Simulation summary

crystal & symmetry & theory & result \\
\hline
CsK2NpO4 & C2/m & r2SCAN+U & electrons per atom (filled shells, Np 5f) 3.7; band centre from the valence band top (filled shells, Np 5f) -1.59 eV; electrons per atom (filled shells, O 2p) 4.8; band centre from the valence band top (filled shells, O 2p) -2.72 eV \\
ZrPdAl2 & Pnma & DFT (r2SCAN) & width of hyperbolic range 0.00 eV; mean interband ε2 from 800 to 2500 nm 34 \\